Calculated properties

At the r²SCAN on HSE06 geometries level, the H-H pair (H(i)–H(i)) in α-Al2O3 (charge +1, spin 1/2, about C1 symmetry, nucleus: O with 1 H at 1.76 Å and 4 Al at 1.87 to 2.01 Å, 1.76 Å from the atom with the most spin) (remark: this charge is never the stable one) shows a quadrupole coupling eQVzz/h of ¹⁷O of 1.64 MHz and a net spin on the atom (in its Voronoi cell) of 0.095 electrons.

According to r²SCAN on HSE06 geometries, a Hf-site vacancy in ferroelectric orthorhombic HfO2 (charge -3, spin 1/2, about C1 symmetry, nucleus: O with 2 Hf at 2.11 to 2.12 Å and 1 O at 2.20 Å, with the most spin) (remark: this charge is never the stable one; the electron may be partly the host's own) has a quadrupole coupling eQVzz/h of ¹⁷O of -12.6 MHz and a net spin on the atom (in its Voronoi cell) of 0.765 electrons.

At the r²SCAN on HSE06 geometries level, the vacancy-Hf pair (V(O)–Hf(Si)) in alpha-quartz SiO2 [P3221, no. 154] (charge -1, spin 1/2, about C1 symmetry, nucleus: O with 2 Si at 1.59 to 1.68 Å, 3.87 Å from the atom with the most spin) (remark: a lower, rearranged state exists) shows a quadrupole coupling eQVzz/h of ¹⁷O of -4.61 MHz and a net spin on the atom (in its Voronoi cell) of 0.025 electrons.

According to r²SCAN on HSE06 geometries, a Zr-site vacancy in monoclinic ZrO2 [P21/c, no. 14] (charge -3, spin 1/2, about C1 symmetry, nucleus: O with 2 Zr at 2.06 to 2.12 Å and 1 O at 2.20 Å, with the most spin) (remark: this charge is never the stable one) has a quadrupole coupling eQVzz/h of ¹⁷O of -12.1 MHz and a net spin on the atom (in its Voronoi cell) of 0.747 electrons.